DFT results

Ir2MnV (P4/mmm), ruthenium substituting for iridium (Ru_Ir), 1 in 16; r²SCAN+rVV10 (remark: doubtful: it includes the strain energy of another functional's geometry); substitution energy E_sub: 0.71 eV
ordered BeHg0.5Zn0.5Se2 (010) surface (Cm), 9.7 Å film; TASK; CBM depth below vacuum: 3.25 eV
ordered Mg0.4Zn0.6S0.8Se0.2 (I-4m2); PBEsol+D3(BJ) (remark: doubtful: it includes the strain energy of another functional's geometry); enthalpy of formation: -1.02 eV per atom
Ag3CuSb4S8 (Pm); r2SCAN; enthalpy of formation: -0.27 eV per atom